r2SCAN+rVV10 with HSE06 band edges predicts that the interface between Ag(001) and Ta3N5(110) (pseudobrookite structure) has an electron barrier height of 0.32 eV.
r2SCAN+rVV10 with HSE06 band edges gives hexagonal Co(0001) deposited on orthorhombic RuP2(010) (remark: this method failed a lab check: a barrier's change between two metals on one substrate) an electron barrier height of 0.04 eV and a hole barrier height of 1.01 eV.
r2SCAN+rVV10 with HSE06 band edges predicts that cubic ScPt(110) deposited on cubic RuGe(110) (remark: this method failed a lab check: a barrier's change between two metals on one substrate) has an electron barrier height of 0.36 eV and a hole barrier height of 0.19 eV.
r2SCAN+rVV10 with HSE06 band edges predicts that monolayer SnS on W(110) (remark: the sheet didn't stay whole; this method failed a lab check: a barrier's change between two contacts, against spectra) has an electron barrier height of 0.752 eV and a hole barrier height of 1.385 eV.
r2SCAN+rVV10 with HSE06 band edges predicts that 1L h-BN/NiSi2(111) has an electron barrier height of 3.145 eV and a hole barrier height of 2.476 eV.
r2SCAN+rVV10 with HSE06 band edges predicts that Ir(111) on BaO-ended BaTiO3(001) (cubic perovskite structure) has an electron barrier height of 2.53 eV.
r2SCAN with HSE06 band edges gives V3Sn on BeTe(001) (remark: this method failed its lab check) an electron barrier height of 1.80 eV and a hole barrier height of 0.61 eV.
r2SCAN with HSE06 band edges gives NbGa3 on AlGaN2(000-1) (remark: this method failed its lab check) an electron barrier height of 1.12 eV and a hole barrier height of 3.06 eV.
r2SCAN+rVV10 with HSE06 band edges predicts that hexagonal Ti5Si3(0001) deposited on GaSe(0001) (P63/mmc) (remark: this method failed a lab check: a barrier's change between two metals on one substrate) has an electron barrier height of 1.07 eV and a hole barrier height of 0.72 eV.
r2SCAN with HSE06 band edges predicts that NiB on AlP(001) (remark: this method failed its lab check) has an electron barrier height of 0.79 eV and a hole barrier height of 1.47 eV.
r2SCAN+rVV10 with HSE06 band edges gives 1L α-In2Se3 (octahedral In down)/graphite (remark: this method failed a lab check: a barrier's change between two contacts, against spectra) an electron barrier height of -0.10 eV and a hole barrier height of 1.637 eV.
r2SCAN with HSE06 band edges predicts that Sc5Si3 on Si(111), with segregated Y (remark: this method failed its lab check) has an electron barrier height of 0.14 eV and a hole barrier height of 0.98 eV.
r2SCAN with hybrid band edges predicts that the interface between a-Hf0.8Zr0.2O1.22N0.52 and Ge (remark: a learned potential made the glass; this method failed its lab check) has a CBM of Hf0.8Zr0.2O1.22N0.52 relative to Ge of 1.914 eV and a VBM of Ge relative to Hf0.8Zr0.2O1.22N0.52 of 1.787 eV.
r2SCAN+rVV10 with HSE06 band edges predicts that Pnma Cr3C2(100) on P63/mmc MoSe2(0001) (remark: this method failed a lab check: a barrier's change between two metals on one substrate) has an electron barrier height of 0.59 eV and a hole barrier height of 0.82 eV.
r2SCAN+rVV10 with HSE06 band edges gives Im-3m Nb(100) on Pca21 ZrO2(100) (remark: this method failed a lab check: a barrier's change between two metals on one substrate) an electron barrier height of 1.40 eV and a hole barrier height of 4.10 eV.
r2SCAN with HSE06 band edges predicts that CoIn3 on c-BN(001) (remark: this method failed its lab check) has an electron barrier height of 2.68 eV and a hole barrier height of 3.10 eV.
r2SCAN with HSE06 band edges predicts that ZrSi2 on Si(110), with segregated Y (remark: this method failed its lab check) has an electron barrier height of 0.50 eV and a hole barrier height of 0.61 eV.
r2SCAN with HSE06 band edges gives Ti3AlC2 on AlN(0001) (remark: this method failed its lab check) an electron barrier height of 3.17 eV and a hole barrier height of 2.43 eV.
r2SCAN+rVV10 with HSE06 band edges gives C15 YRh2(100) deposited on cubic LiCl(100) (remark: this method failed a lab check: a barrier's change between two metals on one substrate) an electron barrier height of 3.16 eV and a hole barrier height of 4.73 eV.
r2SCAN with HSE06 band edges gives W2B on GaN(10-10) (remark: this method failed its lab check) an electron barrier height of 0.67 eV and a hole barrier height of 2.48 eV.
r2SCAN with HSE06 band edges predicts that Nb3Sb on Ge(110) (remark: this method failed its lab check) has an electron barrier height of 0.44 eV and a hole barrier height of 0.21 eV.
r2SCAN with hybrid band edges gives the interface between a-Nd0.5Zn0.5O0.91N0.23 and 1L WSe2 (remark: a learned potential made the glass; this method failed its lab check; 4f levels left out) a CBM of Nd0.5Zn0.5O0.91N0.23 relative to WSe2 of 1.519 eV and a VBM of WSe2 relative to Nd0.5Zn0.5O0.91N0.23 of -0.146 eV.
r2SCAN+rVV10 with HSE06 band edges predicts that hexagonal WN(10-10) deposited on spinel MgIn2S4(100) (remark: this method failed a lab check: a barrier's change between two metals on one substrate) has an electron barrier height of 0.96 eV and a hole barrier height of 1.77 eV.
r2SCAN+rVV10 with HSE06 band edges gives hexagonal YGa2(11-20) deposited on orthorhombic SrCaSi(001) (remark: this method failed a lab check: a barrier's change between two metals on one substrate) an electron barrier height of 0.67 eV and a hole barrier height of 0.17 eV.
r2SCAN with HSE06 band edges gives HfN on AlGaN2(0001) (remark: this method failed its lab check) an electron barrier height of 1.50 eV and a hole barrier height of 2.69 eV.
r2SCAN+rVV10 with HSE06 band edges predicts that Fm-3m HoTe(100) on P-3m1 TiS2(0001) (remark: this method failed a lab check: a barrier's change between two metals on one substrate; 4f levels left out) has an electron barrier height of 0.23 eV and a hole barrier height of 0.38 eV.
r2SCAN+rVV10 with HSE06 band edges gives the interface between Mg(0001) and SiC(10−10) (4H structure) an electron barrier height of 1.54 eV. Measurements on Mg on SiC (6H) find a Schottky barrier for electrons of 0.33 eV (n-type, C-face, I-V).
r2SCAN with HSE06 band edges predicts that Ta2AlC on InGaP2(001) (remark: this method failed its lab check) has an electron barrier height of 0.56 eV and a hole barrier height of 1.17 eV.
r2SCAN+rVV10 with HSE06 band edges gives hexagonal Dy(10-10) deposited on monoclinic YNbO4(010) (remark: this method failed a lab check: a barrier's change between two metals on one substrate; 4f levels left out) an electron barrier height of 0.52 eV and a hole barrier height of 4.66 eV.
r2SCAN+rVV10 with HSE06 band edges predicts that cubic ZrRh3(111) deposited on monoclinic Ta2O5(100) (remark: this method failed a lab check: a barrier's change between two metals on one substrate) has an electron barrier height of 1.01 eV and a hole barrier height of 3.68 eV.
r2SCAN with HSE06 band edges predicts that α-FeSi2 on H-terminated diamond(110) (remark: this method failed its lab check) has an electron barrier height of 4.81 eV and a hole barrier height of 0.49 eV.
r2SCAN+rVV10 with HSE06 band edges predicts that 1L WSe2/TaN(110) (remark: this method failed a lab check: a barrier's change between two contacts, against spectra) has an electron barrier height of 0.544 eV and a hole barrier height of 1.205 eV.